Calculations on Cu2HgSiS4 in I-42m, #121 with DFT (PBEsol) yield an energy of formation of -0.44 eV/atom.

With DFT (PBEsol), we obtain for NaLi2Rh3S6 in R-3, #148 (under uniaxial strain of +1.6% in the [0001] direction) a mean electron mass of 0.38 m_e.

Calculations on CaAu5Si2 in Immm, #71 (under uniaxial strain of +0.5% in the [010] direction) with HSE06 hybrid DFT yield a volume of 19.1 Å³/atom.

With PET-MAD-S 1.6 (machine-learned potential), we obtain for K2NiH4 in I4/mmm, #139 (under +0.75% shear between [001] and [100]) an energy relative to the unstrained cell of 0.009 meV/atom and a shear stress of 0.046 GPa.

Calculations on TaMoS2Se2 in R3m, #160 with rev-vdW-DF2 yield an energy of formation of -0.92 eV/atom.

Calculations on BaBiCuS2Se in Cmcm, #63 with vdW-DF2 yield a hole mass (harmonic mean over directions) of 1.187 m_e.

With r2SCAN+D3(BJ), we obtain for ordered HfNBr0.5I0.5 in Pmm2, #25 a volume of 22.3 Å³/atom.

Calculations on TlLi2BiCl6 in R-3, #148 (at 2 GPa) with DFT (PBEsol) yield a hole mass (harmonic mean over directions) of 0.616 m_e.